PBE0-D3(BJ) on r2SCAN+rVV10 geometries predicts that the reaction Ta-O + HBr → Ta-Br + H-O of one molecule with one Ta-O bond in Ta₂O₅ glass (lowest found in a search over such bonds) (remark: barely checked against measurements; a learned potential made the glass; probably about 0.2 eV too low, to judge by coupled cluster on molecules; the search is unsure in glasses with a metal; the molecule may have easier ways to react; the attacked bond doesn't fully break) has an energy of the activated complex relative to the free gas and the bare glass of 0.62 eV. HSE06 gives a Sr_Hf-Ta_Hf pair in o-HfO₂ in Pca2₁ (charge 0, spin 1/2, about C1 symmetry, nucleus: O with 1 O at 2.08 Å, 2 Hf at 2.08 Å and 1 Sr at 2.32 Å, with the most spin) (remark: this charge is never the stable one; the electron may be partly the host's own) a ¹⁷O A-tensor eigenvalue of smallest magnitude of 41.6 MHz, an intermediate-magnitude principal value of the ¹⁷O hyperfine tensor of 42.7 MHz, a ¹⁷O A-tensor eigenvalue of largest magnitude of -249 MHz and a core contribution to the ¹⁷O Fermi contact term of 83.1 MHz. TASK gives Zn-on-Hf substitutional defect near the amorphous HfO₂/amorphous InGaZnO₄ heterointerface (0.5 Å into the amorphous HfO2 from interface 2, at a site bonded to 8 O) (remark: one site in one model; shallow levels aren't counted; includes a wider rearrangement of the stack) a stable charge state q at EF = EV (amorphous InGaZnO₄) of 2 e and a q at EF = E_CBM of amorphous InGaZnO₄ of -2 e. rev-vdW-DF2 gives the reaction Ru(acac)2(CO)₂* → Ru(acac)(CO)₂* + acac* on Ru(101̄5) precovered with 5.9 CO per nm² (1.69 nm² cell, acac: acetylacetonate) (remark: this method missed its lab check on clean surfaces' barriers; any barrier to entering the layer is left out; DFT didn't follow the whole path) an ETS relative to the gas-phase reactant of -1.49 eV. r2SCAN+rVV10 predicts that the band of the bend of NH bonded to two Si (mixed with the rock of NH2 bonded to Si; the lower in wavenumber of 2 such; one mode per cell) at the reacting site before the step N-MoF5* + NH3 → N-MoF4(NH2)* + HF (earlier: MoF6 binds at N-H and loses F as HF; one surface proton had also moved) on β-Si₃N₄(0001) (NH₂: 6.0 nm⁻², NH: 6.0 nm⁻²) (1.5 nm² cell) (remark: not checked against measurements) has an integrated IR absorption intensity per cell, polarised along the surface normal of 0.2 km/mol. rev-vdW-DF2 gives Ti(CH3CH(CH2)O)(CH3CH(CH3)O)3 adsorbed on Si/Ti-terminated C54-TiSi2(131) (axes a < b < c) a closest Ti(ads)–Si(surf) contact of 2.79 angstrom, a shortest Ti(adsorbate)–Ti(surface) bond length of 3.06 angstrom, a closest C(ads)–Si(surf) contact of 1.98 angstrom, a closest C(ads)–Ti(surf) contact of 2.58 angstrom, a closest H(ads)–Ti(surf) contact of 2.05 angstrom and a closest O(ads)–Si(surf) contact of 1.77 angstrom. PBE0-D3(BJ)//ωB97X-D3(BJ) gives the gas-phase dissociative ionization e⁻ + W(CO)4(PMe3) → W(CO)3(PMe3) + CO⁺ + 2 e⁻ (remark: not checked against measurements) a thermodynamic energy threshold E_thr at 0 K of 16.09 eV. HSE06 ΔSCF on r2SCAN+rVV10 geometries predicts that a C atom (bonded to H, 2 C and Mg; C-C 1.42 Å, C-Mg 2.36 Å; one of 5 alike) of intact adsorbed MgCp2 on amorphous Al₂O₃ surface at a coverage of 7.2 F atoms per nm² (coverage 0.90 per nm²) (remark: not checked against measurements; one small patch, and a learned potential made the glass; the surface is metastable, as it has a lower form; partly dissociated, with a bond stretched by over 18%; a bond of the surface opens) has a chemical shift of the C 1s binding energy against C with H, 2 C and Mg neighbours in magnesocene vapour of 0.28 eV.